First-principles data

At the DFT-r2SCAN level, CaIn6Mg (space group P4/mmm, no. 123) shows a Re(ε) at 633 nm of -31 and an imaginary permittivity ε″ at 633 nm of 15.

At the DFT-r2SCAN level, Sr2P3 (space group Pnna) shows a Re(ε) at 633 nm of 6.9 and an imaginary permittivity ε″ at 633 nm of 6.9.

At the DFT-r2SCAN level, Ag4CaLa (space group F-43m, no. 216) shows a Re(ε) at 633 nm of -9.7 and an imaginary permittivity ε″ at 633 nm of 11.

According to DFT-r2SCAN, BaCu3Si (space group P4/nmm, no. 129) has a Re(ε) at 633 nm of -2.5 and an imaginary permittivity ε″ at 633 nm of 16.